Simulation summary

reduced-density amorphous InGaZnO4 (ρ = 5.53 g cm⁻³), In atom (bonded to 6 O at 2.08 to 2.55 Å), defect-free, melt-quenched sample 1 by r²SCAN with semicore states (remark: such values missed their lab check, which had only other elements; a learned potential made the glass) → ¹¹⁵In nuclear quadrupole coupling constant (C_Q) -240 MHz